Q: What does DD-r2SCAN give for a Sc_Hf center in HfZrO₄ (Pc) (spin state with total moment 1 μB for defect charge 0 and 0 μB for defect charge -1) (remark: the same atoms are lower as another defect; the host itself traps this carrier about as well)?
A: The (0/−1) level relative to the valence band maximum is 1.14 eV and the (0/−1) level's depth below the conduction band minimum is 5.19 eV.

Task: estimate the r²SCAN result for I bound to the N vacancy in cubic HfN (Fm3̄m) (I coordinated by 6 Hf and 12 N).
Answer: minimum I-Hf distance 2.59 Å, minimum I-N distance 3.21 Å and off-centre distance of iodine from the closest ideal nitrogen site (vacated) 0.00 Å

Q: What does optB88-vdW//rev-vdW-DF2 give for the elementary step CHCHCCHC* + * → CHCHCCH* + C* on Rh(100) (remark: not checked against measurements)?
A: The reaction energy with each species adsorbed separately is -0.81 eV.

Q: What does optB86b-vdW give for monolayer GaSe-type InS on a polar monolayer of α-In2Se3-type In2S3 (1×1 on 1×1 cells, the polar layer strained to fit, the polar layer's dipole towards GaSe-type InS, which lies on its fourfold side) (remark: not checked against measurements; this method probably binds layers somewhat too strongly)?
A: The interlayer adhesion energy is 19.08 meV/Å².

Task: estimate the harmonic transition-state theory on optB88-vdW//rev-vdW-DF2 result for splitting of Co(PF₂)(PF₃)* into Co(PF₂)* + PF₃* on the mixed aluminum/cobalt-terminated CoAl(110) surface (remark: the same calculation in rev-vdW-DF2 missed its lab check on barriers; a ligand is bound by another atom than usual; the saddle has no imaginary mode on a rigid slab; an earlier saddle may be higher).
Answer: base-10 logarithm of the per-site reverse rate constant in s⁻¹ at 300 °C and unit coverages 10.5

Task: estimate the PBEsol result for a kink in the [11̄1]-oriented step on the (110) surface of cubic W (Im3̄m) (from the unreconstructed (13 11 4̄) vicinal surface, kink spacing 9.1 Å, terrace width 9.3 Å) (remark: not checked against measurements; depends on the convention for the step's length, here its perpendicular projection).
Answer: kink energy of one of the two inequivalent kinks 313 meV

Task: estimate the r²SCAN result for an O atom (bonded to 2 In and 2 Zn; 3.28 Å from the defect) at an O vacancy holding one H (charge +1; as H on metal; the missing O was bonded to 3 In; nearest metals In at 1.9 Å, In at 2.0 Å, In at 2.1 Å, Zn at 3.5 Å and In at 3.5 Å) in amorphous In-Zn oxide (In:Zn = 5:1) (remark: not checked against measurements; a learned potential made the glass; without the cell's charged background, about 0.2 eV higher per unit of positive charge; with the core hole its sign may differ).
Answer: initial-state contribution to the O 1s binding energy shift from the average over O atoms in the defect-free film 0.14 eV and ΔE_B(O 1s, initial state) with respect to the same site in the defect-free cell 0.04 eV

Task: estimate the r2SCAN+rVV10 on rev-vdW-DF2 geometries result for an ordered monolayer of the carboxylic acid C13H23F3O2 (R-COOH → RCOO* + ½ H2, R = 12,12,12-trifluorododecyl) on clean RuAl(110) surface (remark: not checked against measurements; r2SCAN+rVV10's magnetism here may be an artefact; a small difference, which magnifies errors).
Answer: reaction energy per additional molecule as coverage goes from 3.19 to 3.99 nm⁻² (negative if favourable) -2.4 eV

Q: What does PBEsol on r2SCAN geometries give for vacancy-mediated sodium diffusion in hexagonal Ti₂AlN (P6₃/mmc) (substituting for Al, as a complex with a vacant Al site) (remark: not checked against measurements)?
A: The E_b(solute–vacancy), with E_b > 0 for attraction is -0.03 eV.

Q: What does r2SCAN+rVV10 give for the etch step (*Si)2(*SiCl)SiCl + Cl(g) → (*Si)(*SiCl)SiCl2 + *Si• (Cl• breaking the Si-Si back bond; biaxially strained by -2%) on Si(100)-(2×1), with one Cl on each dimer atom (1.14 nm² cell) (remark: the saddle may be that of another motion; without the halogen atom's spin-orbit coupling)?
A: The zero-point energy correction to the transition-state energy, relative to the separated reactants is 0.00 eV.

Q: What does r²SCAN give for an O atom (bonded to 3 In and 1 Ga at 2.00 to 2.37 Å) in amorphous phase of In-Ga-Zn-O with 2:3:1 cation stoichiometry (melt-quench model no. 6, without defects) (remark: such values missed their lab check; a learned potential made the glass)?
A: The ¹⁷O quadrupole coupling constant (C_Q) is 2.51 MHz and the quadrupolar asymmetry parameter η_Q is 0.35.

Q: What does HSE06-D3(BJ)//r2SCAN+rVV10 give for the reaction NH2(g) + H* → NH3(g) (abstraction by a radical) at a surface C atom on H-terminated 4H-SiC(0001̄) (0.98 nm² supercell) (remark: its k-points omit Γ, so the gap may be too wide)?
A: The vacuum-referenced LUMO level of the slab after the step and desorption of any gaseous product is -2.70 eV.

Task: estimate the LC-ωPBE-D3(BJ)/SMD//B3LYP-D4 result for the aqueous cleavage of the W-O bond of WO2(OH)-OWO2OH (a cluster model of WO3) by H2SO4 (3 further explicit waters, etchant at 1 mol/L, its parts already together, a path on which the metal first binds the new group) (remark: this method missed its lab check; includes the metal's uptake of water; the metal may hold too few waters; forms with a further bridge, which can be much lower, were left out).
Answer: ΔG of the product complex vs. separated reactants (25 °C) -18.6 kJ/mol

Task: estimate the PBE0-D3(BJ)//ωB97X-D3(BJ) result for gaseous As(NHMe)3 (name: tris(methylamino)arsine) (remark: not checked against measurements).
Answer: VIE 7.90 eV and adiabatic ionization potential 7.38 eV

Task: estimate the r2SCAN ΔSCF on r2SCAN+rVV10 geometries result for a surface Al atom (bonded to 3 N, and to O of the adsorbate; level with the adsorbate-free surface's top heavy atom; one of 5 alike) beside reacted W(CO)6 (split into C6O5W (on Al and N) and O (on Al)) on clean AlN(101̄0) (adsorbate coverage of 1.08 per nm²) (remark: its lab check passed, but had no case like this; other products may be lower).
Answer: binding energy offset of the aluminum 2p3/2 photoemission peak from the substrate's own peak 0.62 eV, initial-state term of ΔE_B(Al 2p3/2) relative to the substrate line 0.50 eV and final-state relaxation term in BE(Al 2p3/2) − BE(substrate Al 2p3/2) 0.12 eV

Q: What does r2SCAN+rVV10 with PBEsol's Born charges and ε∞ give for perovskite SrZrO3 with 1 Zr for Sr and 1 Sr vacancy in 8 formula units (lowest arrangement found, stress-free, space group Pmm2, pseudocubic axes a ≤ b ≤ c, single domain at 0 K and fixed strain) (remark: not checked against measurements; the cell is polar, so this may be a frozen ferroelectric's response)?
A: The a-axis relative permittivity between −1 and +1 MV/cm is 43.0, the field-induced polarization along a at 1 MV/cm is 3.72 μC cm⁻² and the energy-storage density W at E = 1 MV/cm (E ∥ a) is 1.84 J/cm³.

Q: What does transition-state theory on r2SCAN+rVV10 give for one CH4 molecule in amorphous phase of TiSi₂O₆ (at one cell's bottleneck, in a ring of 1 Ti, 7 Si and 8 O atoms, centred 1.74 Å from the nearest atom of the undisturbed glass, closest contact H to O 2.19 Å) (remark: not checked against measurements; a learned potential made the glass; uncertain by an order of magnitude or more; a real film may be far more permeable)?
A: The base-10 logarithm of the gas permeability of that cell in mol/(m·s·Pa) at 25 °C in the dilute limit is -43.1, the base-10 logarithm of the gas permeability of that cell in mol/(m·s·Pa) at 200 °C in the dilute limit is -32.9, the base-10 logarithm of the gas permeability of that cell in mol/(m·s·Pa) at 400 °C in the dilute limit is -27.7 and the base-10 logarithm of the gas permeability of that cell in mol/(m·s·Pa) at 900 °C in the dilute limit is -22.2.

Q: What does r2SCAN+rVV10 give for the reaction O-Sn(NMe2)2(OH)* + H2O → O-Sn(NMe2)(OH)2* + HNMe2 (co-reactant's ligand exchange; following O-H* + Sn(NMe2)4 → O-Sn(NMe2)3* + HNMe2 and then O-Sn(NMe2)3* + H2O → O-Sn(NMe2)2(OH)* + HNMe2; the grafted Sn is bonded to one O of the surface) on α-cristobalite SiO₂(101) surface with 4.9 single silanol groups/nm² (1.63 nm² supercell)?
A: The top of the slab's occupied states referenced to vacuum after the step once any gaseous product has left is -5.90 eV, the vacuum-referenced LUMO level of the slab after the step and desorption of any gaseous product is -2.44 eV and the μ_after − μ_before for the surface in this step (per cell, outward component, without any gaseous product) is -0.14 e Å.

Q: What does r²SCAN give for cation-codoped polar orthorhombic Hf₀.₅Zr₀.₅O₂ containing Sr (6.25% of cation sites) and W (6.25% of cation sites) (at zero stress, single quasirandom Hf₁₄Zr₁₄Sr₂W₂O₆₄ supercell without domain walls, tensor axes: 1 long axis, 3 along P (P = 0 in fluorite)) (remark: not checked against measurements)?
A: The d33 is -2.5 pm/V, the d31 is -9.2 pm/V, the d32 is -2.0 pm/V, the d15 is -5.7 pm/V, the d24 is 8.1 pm/V and the d33,f with in-plane substrate clamping, along c is -5.21 pm/V.

Task: estimate the harmonic transition-state theory on r2SCAN+rVV10//rev-vdW-DF2 result for the reaction Cu(hfac)(cod)* → Cu(cyclo[CCH2CH2CHCHCH2CH2CH])(hfac)* + H* on Al-terminated θ-CuAl2(001) precovered with 1.6 hfac per nm² (1.83 nm² cell, cod: 1,5-cyclooctadiene, hfac: hexafluoroacetylacetonate) (remark: the same calculation in rev-vdW-DF2 missed its lab check on clean surfaces' barriers; the barrier may be far too high, as the path may not begin at the reactant's lowest pose; the surface itself rearranges; the layer rearranges into a higher form than its reference, and a lower one may exist; may be too fast, as any rise to the separated fragments isn't counted).
Answer: log10(reaction probability per collision from the gas) at 300 °C, site blocking by the layer ignored 0.0

Task: estimate the r2SCAN+rVV10 result for N(ads) on bare Cu(110), atomic adsorption (0.93 adsorbates per nm²).
Answer: Q_Bader(adsorbate), net -1.16 e, change in work function on adsorption (ΔΦ) 0.10 eV and absolute value of the Hirshfeld magnetic moment on the adsorbate 0.00 μ_B

Task: estimate the r2SCAN+rVV10 result for the band of the rock of CH3 bonded to N (mixed with the antisymmetric N-C stretch of CH3 bonded to N; the 3rd highest in wavenumber of 3 such; one mode per cell) at the reacting site after the step SiMe3(NMe2) → SiMe3* + NMe2* on clean β-Si₃N₄(0001) surface (cell area 1.5 nm²) (remark: the product may have lower forms).
Answer: band composition (share of the assigned motion) 67 %

Q: What does HSE06 on r2SCAN geometries give for an In atom (bonded to 6 O; 3.82 Å from the defect) at an O vacancy (charge 0; the missing O was bonded to 1 In and 2 Zn; nearest metals Zn at 1.7 Å, Zn at 1.8 Å, In at 1.8 Å, In at 3.2 Å and Ga at 3.5 Å) in amorphous In-Ga-Zn oxide (In:Ga:Zn = 3:1:2) (remark: such values missed their lab check, which had only other elements; a learned potential made the glass)?
A: The ¹¹⁵In quadrupole coupling C_Q (eQV_zz/h) is -260 MHz.

Task: estimate the r2SCAN+rVV10 result for the reaction Si-N + HBr → Si-Br + H-N of one molecule with one Si-N bond in amorphous SiBCN with 8 at.% H (Si₂₈B₂₄N₅₄C₈H₁₀ model) (at one 1.78 Å bond picked for a low transition state, with the attacked Si bonded to 3 N and 1 C, and the leaving N to 3 Si at angles of 107° and 119° to the bond, in the product) (remark: the glass is a bond-switching model; other bonds change too; the molecule splits at another bond first; the attacked bond doesn't fully break).
Answer: Si(attacked)–N(leaving) distance 2.01 Å, internuclear distance r between the attacked silicon and the bromine of the attacking molecule 2.39 Å, internuclear distance r from the transferred H to the Br of the attacking molecule 2.42 Å and distance between the leaving-group nitrogen and the transferring hydrogen 1.04 Å

Task: estimate the LAK ΔSCF on r2SCAN geometries result for an O atom (of a hydroxyl; neighbours Ga at 1.95 Å (which has 4 O), In at 2.33 Å (6 O), In at 2.34 Å (6 O); H at 0.978 Å; 0.98 Å from the defect) at an O vacancy holding two H (charge +2; as one H on metal and a hydroxyl; the missing O was bonded to 4 In; nearest metals In at 2.1 Å, In at 2.2 Å, In at 2.5 Å, In at 2.6 Å and Ga at 3.6 Å) in amorphous In-Ga oxide (In:Ga = 2:1) (remark: a learned potential made the glass; without the cell's charged background, about 0.2 eV higher per unit of positive charge).
Answer: O 1s chemical shift in binding energy, referenced to the average of all O sites in the defect-free film 2.03 eV

Task: estimate the ωB97X-D3(BJ) result for the product complex of the gas-phase ligand exchange WH2F4 + SiH4 → WH3F3 + SiH3F (singlet).
Answer: S_rel (298 K, 1 bar, separated reactants as zero) -125.2 J/(mol K) and total Hirshfeld charge of the reactant 1 fragment -0.18 e

Task: estimate the r²SCAN result for the B_Ga–Sc_Ga pair in wurtzite GaN (charge 0, Cs symmetry, local vibrational mode: the 4th highest of 6, in a phonon gap) (remark: its lab check passed, but had no case like this).
Answer: ¹¹B→¹⁰B isotope shift of the harmonic frequency for the defect's B atom 4.3 1/cm

Task: estimate the HSE06 result for the La_Al–V_O pair in alpha-Al₂O₃ (charge +1, spin 1/2, about C1 symmetry, nucleus: La with 10 O at 2.15 to 3.00 Å, part of the defect, 2.99 Å from the atom with the most spin) (remark: the isotropic part lacks core polarization).
Answer: ¹³⁹La isotropic hyperfine coupling constant 547 MHz and ¹³⁹La dipolar hyperfine term A_dip (A∥ = A_iso + 2A_dip) 75.8 MHz

Task: estimate the r²SCAN result for C diffusion along the coincidence interface of Ru(0001) with N-terminated WC-type TaN(0001) (16:13 coincidence cell, rotation angle 13.9°, TaN strained by 2.2% and 2.2%) (remark: this method missed its lab check; an idealized interface).
Answer: segregation energy relative to the most stable site in bulk Ru (negative = favourable) -0.62 eV

Q: What does transition-state theory on r2SCAN+rVV10 give for the reaction W(CO)6 → W(CO)5* + CO* (dissociative adsorption) on pristine Al(111) surface (1.10 nm² surface cell) (remark: this method missed its lab check on barriers)?
A: The log₁₀ of the rate of crossing the barrier from the gas, per free site, in s⁻¹, at p = 1 Torr and T = 100 °C is 0.8, the log₁₀ of the rate of crossing the barrier from the gas, per free site, in s⁻¹, at p = 1 Torr and T = 200 °C is 0.4, the log₁₀ of the rate of crossing the barrier from the gas, per free site, in s⁻¹, at p = 1 Torr and T = 300 °C is 0.2, the log₁₀ of the rate of crossing the barrier from the gas, per free site, in s⁻¹, at p = 1 Torr and T = 400 °C is 0.0, the log10 k (s⁻¹) for barrier crossing from the adsorbed state, 100 °C is 8.4 and the log10 k (s⁻¹) for barrier crossing from the adsorbed state, 200 °C is 8.8.

Q: What does transition-state theory with Eckart tunneling on r2SCAN-D4//ωB97X-D3(BJ) give for the ligand-exchange pathway from SiBr₄ + Al(C₂H₅)₃ to SiBr₃CH₂CH₃ + Al(C₂H₅)₂Br in the gas phase (remark: not checked against measurements)?
A: The log10 of the high-pressure-limit rate constant (cm³ molecule⁻¹ s⁻¹) at 100 °C is -26.9, the log10 of the high-pressure-limit rate constant (cm³ molecule⁻¹ s⁻¹) at 200 °C is -24.6, the log10 of the high-pressure-limit rate constant (cm³ molecule⁻¹ s⁻¹) at 300 °C is -23.0 and the log10 of the high-pressure-limit rate constant (cm³ molecule⁻¹ s⁻¹) at 400 °C is -21.9.

Task: estimate the PBEsol on HSE06 geometries result for the Ti_Hf–Liᵢ pair in monoclinic HfO₂ (P2₁/c) (charge 0, spin 1/2, about C1 symmetry, nucleus: Ti with 7 O at 2.02 to 2.41 Å and 1 Li at 2.31 Å, part of the defect and with the most spin) (remark: not checked against measurements).
Answer: C_Q(⁴⁷Ti) -50.5 MHz